DFT results

| Formula | Space group | System | Functional | Calculated band gap [eV] | experimental value |
|---|---|---|---|---|---|
| O4RuW | P-42_1m, #113 | (001)-oriented surface, thickness t = 11.3 Å | DFT (PBE) | 0.2 | - |
| hexagonal cadmium sulfide | - | (11-20)-oriented surface, thickness t = 4.1 Å | HSE06@PBE | 3.3 | bulk CdS (greenockite, P63mc): band gap 2.4 eV |
| GaN2Sc | P3m1, #156 | (11-20)-oriented surface, thickness t = 5.1 Å | HSE06 hybrid DFT | 2.5 | - |
| F3Li2N3Nb2 | C2, #5 | - | HSE06@PBE | 2.8 | - |